Simulation summary

α-quartz GeO2, +0.75% biaxial strain in the (11-20) plane; PBE; mean electron effective mass: 0.43 electron masses
orthorhombic BaCo2CN (Fmmm, no. 69), +3% biaxial strain in the (001) plane, other dimensions held; PBE; density of states within about 0.2 eV of the Fermi level: 0.590 states/eV per atom; energy relative to the unstrained cell: 37.90 meV/atom; mean in-plane stress, positive in tension: 10.76 GPa
tetragonal Zr2GeSiO8 (I-4, no. 82), -2.4% uniaxial strain along [001]; rigid-ion Morse (force field); energy relative to the unstrained cell: 6.875 meV/atom; uniaxial stress, positive in tension: -9.254 GPa
FePd2PtNi4 (P4mm); PBEsol; net magnetic moment: 0.80 μB per atom
orthorhombic SrCdAsI (Pmm2, no. 25); PBEsol; lowest optical phonon at the zone centre (negative if imaginary): 19.07 cm⁻¹
rhombohedral SrSc2NbO6 (R32, no. 155), on the lattice of SrSc2TiO6; PBE; mean distance to the nearest neighbour: 2.008 Å; mean distance from the Nb site to its 3 nearest neighbours: 1.933 Å
tetragonal ordered W0.5Mo0.5O3 (P4/mmm, no. 123); PBEsol; volume: 13.7 Å³ per atom
hexagonal Y5Pb3 (P63/mcm, no. 193), +2% biaxial strain in the (10-10) plane; PBEsol; volume: 29.2 Å³ per atom
hcp K (P63/mmc, no. 194); PBEsol; density: 0.915 g/cm³; mean distance to the nearest neighbour: 4.608 Å; lattice constant a: 4.608 Å; lattice constant c: 7.717 Å; shortest distance from K to another atom: 4.608 Å [measured: K (bcc, Im-3m): density = 0.855 g/cm³ (293 K)]
rhombohedral ordered RuGe0.25Si0.75 (R3, no. 146); LDA; formation energy: -0.57 eV per atom
orthorhombic KLaTi2O6 (Amm2, no. 38), +2% biaxial strain in the (001) plane, other dimensions held; PBEsol; energy relative to the unstrained cell: 11.48 meV/atom; mean in-plane stress, positive in tension: 7.779 GPa
tetragonal NaCuTe (P4/nmm, no. 129); PBEsol; hole mass (harmonic mean over directions): 0.215 m_e
monoclinic RbP2BiSe6 (P21, no. 4); PBE; mean distance from the Rb site to its 8 nearest neighbours: 3.717 Å
trigonal TiSn3S7Se (P3m1, no. 156), -3% uniaxial strain along [11-20]; rev-vdW-DF2; lattice constant c: 23.78 Å; density: 4.402 g/cm³; mean distance to the nearest neighbour: 2.539 Å; shortest distance from Ti to its first shell of neighbours: 2.431 Å; longest distance from Ti to its first shell of neighbours: 2.551 Å; mean transverse strain: 0.740 %
trigonal Ga5AlN6 (P3m1, no. 156), -0.5% uniaxial strain along [11-20]; MACE-MPA-0 (machine-learned potential); volume: 11.5 Å³ per atom
tetragonal MnFePtCo (P4mm, no. 99), +1.2% biaxial strain in the (100) plane; PET-OMat-S (machine-learned potential); volume: 13.4 Å³ per atom